Calculated properties

With r2SCAN+rVV10, we obtain for TiN(111) with 1 ML NH on the next N sites and adsorbed GeH4 (intact molecule, surface coverage 1.08 nm^-2) (remark: not checked against measurements; an idealized termination) an adsorption energy, negative when adsorption is favourable of -0.22 eV.